Computed values

With r2SCANh, we obtain for AlSiCN in No. 156 a computed least direct gap of 1.52 eV and a density of 3.19 g/cm³.
With HSE06, we obtain for Li2Sr6Cr2ON8 in P-1 a computed least direct gap of 2.79 eV.
Calculations on tetragonal YOCl in P4/nmm with HSE06 yield a computed least direct gap of 6.43 eV.
With r2SCAN+rVV10, we obtain for CuVCl3 in No. 188 a computed least direct gap of 2.39 eV.
With HSE06, we obtain for Bi2ZnTiO6 in R3 a computed least direct gap of 4.32 eV, a density of 8.06 g/cm³ and an energy above competing phases of 44 meV/atom.
With r²SCAN, we obtain for Cs2SrBrCl3 in No. 62 a computed least direct gap of 5.18 eV.
Calculations on RbCu2Br3 in No. 63 with HSE06 yield a computed least direct gap of 3.36 eV.
With r²SCAN, we obtain for lanthanum tantalate (LaTaO4) in No. 36 a computed least direct gap of 3.97 eV.
With HSE06, we obtain for KLi6AsSe2 in P4/nmm a computed least direct gap of 2.51 eV.
With HSE06, we obtain for Te3O7 in No. 5 a computed least direct gap of 3.90 eV.
Calculations on AlSbO2F4 in No. 14 with HSE06 yield a computed least direct gap of 4.45 eV.
Calculations on Tl4GeTe4 in P-421c with HSE06 yield a computed least direct gap of 1.01 eV.
With r²SCAN, we obtain for chalcopyrite silver gallium telluride a computed least direct gap of 0.74 eV. In the lab, AgGaTe2 (I-42d) shows a band gap of 1.32 eV (chalcopyrite, direct).
With HSE06, we obtain for TlHg5Br11 in No. 12 a computed least direct gap of 3.44 eV.
With r2SCAN+U, we obtain for CoNbF6 in No. 2 a computed least direct gap of 0.82 eV.
Calculations on RbKPd in Pnma with GGA-PBE yield a computed least direct gap of 0.78 eV.